Computed values

HSE06-D3(BJ)//r2SCAN+rVV10 with a ωB97M-V cluster correction predicts that the reaction In(CH3)3(g) → In(CH3)2* + CH3* (dissociative adsorption) at the two atoms of one dimer (bare Si and bare Si) on otherwise saturated Cl/Si(001)-(2×1) surface (2.36 nm² cell) (remark: not checked against measurements) has a reaction energy ΔE (separated reactants → product) of -3.56 eV. RPBE//rev-vdW-DF2 predicts that SiCl₂N(CH₃)₂* → N(CH₃)₂* + SiCl₂* on Si-terminated tetragonal MoSi₂(112) (remark: not checked against measurements) has a reaction energy E_rxn, non-interacting separate adsorbates of -0.16 eV. rev-vdW-DF2 gives the reaction MoO((CH3)3CN)* → MoO* + (CH3)3CN* on Mo(111) (remark: this method puts whole depositions too far uphill) a reaction energy E_rxn, non-interacting separate adsorbates of 0.72 eV. rev-vdW-DF2//r2SCAN+rVV10 predicts that the reaction [C2H3O2]* + Ru(tmm)(CO)3 → [C2H3O2]Ru(tmm)(CO)2* + CO (Ru(tmm)(CO)3 = tricarbonyl(trimethylenemethane)ruthenium) at a full inhibitor layer of acetic acid (bound by AcOH + OH* → C2H3O2* + H2O; 4.1 per nm²), less one molecule per cell, on amorphous TiO2 with 4.1 OH per nm² (1.46 nm² cell) (remark: not checked against measurements; one patch of a glass that a learned potential made) has a final-state energy with products adsorbed, relative to reactants at infinite separation of 0.90 eV and an overall energy change of reaction from isolated reactants to isolated products of 1.08 eV. HSE06-D3(BJ)//r2SCAN+rVV10 predicts that the reaction Hf(NMe2)3* → Hf(NMe2)2* + NMe2* (further dissociation; following Hf(NMe2)4 → Hf(NMe2)3* + NMe2*; the grafted Hf is bonded to two O of the surface) on bare amorphous InGaZnO4 (1.16 nm² cell) (remark: not checked against measurements; one patch of a glass that a learned potential made; other bonds change too; the initial surface has a lower form) has a reaction energy (ΔE_rxn) of 0.14 eV. r2SCAN+rVV10//rev-vdW-DF2 gives Cu(C₂H₅)* → Cu(C₂H₄)* + H* on the Al-terminated θ-CuAl₂(001) surface (remark: this method puts whole depositions too far uphill) a reaction energy E_rxn, non-interacting separate adsorbates of 0.23 eV. RPBE//rev-vdW-DF2 gives Si(CH₃)₂* → SiCH₃* + CH₃* on Cu(111) (remark: not checked against measurements) a reaction energy E_rxn, non-interacting separate adsorbates of 0.85 eV. rev-vdW-DF2//r2SCAN+rVV10 gives the reaction MoO2Cl2 → MoO2Cl* + Cl* on a-HfO₂ with a surface OH coverage of 6.7 per nm² (1.19 nm² cell) (remark: not checked against measurements; one patch of a glass that a learned potential made; other bonds change too) a final-state energy with products adsorbed, relative to reactants at infinite separation of -1.47 eV. r2SCAN+rVV10//rev-vdW-DF2 predicts that the reaction CCHCHCCHC* → CHCCHCHC* + C* on Rh(111) precovered with 4.0 N per nm² (1.01 nm² cell) (remark: not checked against measurements; the layer rearranges into a higher form than its reference, and a lower one may exist; the slab's lower magnetic state isn't used) has a reaction energy E_rxn, non-interacting separate adsorbates of 0.34 eV. RPBE//rev-vdW-DF2 gives the reaction IrF6* + H* → IrF5* + HF* on Ir(211) (remark: this method puts whole depositions too far uphill) a reaction energy E_rxn, non-interacting separate adsorbates of -0.37 eV. r2SCAN+rVV10 gives the reaction O-[C3H9Si]* + Hf(MeCp)2Me(OMe) → O-Hf(MeCp)2(OMe)* + [C3H9Si]Me (Hf(MeCp)2Me(OMe) = methoxo(methyl)bis(methylcyclopentadienyl)hafnium) at a full inhibitor layer of (dimethylamino)trimethylsilane (bound by SiMe3(NMe2) + H* → SiC3H9* + C2H7N; 2.8 per nm²), less one molecule per cell, on a-SiO₂ with a surface OH coverage of 4.1 per nm² (1.45 nm² cell) (remark: not checked against measurements; one patch of a glass that a learned potential made; the separated products may be too high; the slab has a lower form) an overall energy change of reaction from isolated reactants to isolated products of -0.38 eV. RPBE//r2SCAN+rVV10 predicts that the reaction SiMe3(NMe2) → SiMe3* + NMe2* (SiMe3(NMe2) = (dimethylamino)trimethylsilane) on bare WC(0001), ending in W (0.88 nm² cell) (remark: not checked against measurements) has a reaction energy to the adsorbed products relative to the separated reactants (annealed surface) of 0.07 eV. r2SCAN+rVV10//rev-vdW-DF2 predicts that the step from cyclo[C(CC)CHCHCCHCH]* and O* (initial state) to cyclo[C(CC)CCHCCHCH]* and OH* (final state) on the Ru(101̄1) facet (remark: not checked against measurements) has a reaction energy E_rxn, non-interacting separate adsorbates of 0.67 eV. r2SCAN+rVV10 gives the reaction [C5H7O2]* + HfI4 → I* + [C5H7O2]HfI3 at a full inhibitor layer of acetylacetone (enol) (bound by Hacac + NH2* → C5H7O2* + NH3; 3.4 per nm²) on amorphous Si3N4 with 4.3 NH2 and 4.3 NH per nm² (1.16 nm² cell) (remark: not checked against measurements; its edge-sharing tetrahedra may be unusually reactive; one patch of a glass that a learned potential made; the slab has a lower form) a final-state energy with products adsorbed, relative to reactants at infinite separation of -0.69 eV and an overall energy change of reaction from isolated reactants to isolated products of -0.48 eV. r2SCAN+rVV10//rev-vdW-DF2 predicts that the reaction SiH2* → SiH* + H* on Si-terminated Mo3Si(110) (remark: not checked against measurements) has a reaction energy E_rxn, non-interacting separate adsorbates of 0.19 eV. rev-vdW-DF2 on r2SCAN+rVV10 geometries predicts that the reaction P=O + NH3 → P(NH2)-OH of one molecule with one P=O bond in PSG with a cation fraction P/(P + Si) of 1/9 (model Si₃₂P₄O₇₄) (at one 1.46 Å bond picked as typical, with the attacked P bonded to O at 1.46, O at 1.55, O at 1.57 and O at 1.57 Å, and the double bond's O to 1 P) (remark: the same calculation in r2SCAN+rVV10 missed its lab check on reaction energies; the glass is a bond-switching model) has a ΔrE relative to the infinitely separated molecule and glass, negative if exoergic of 0.52 eV.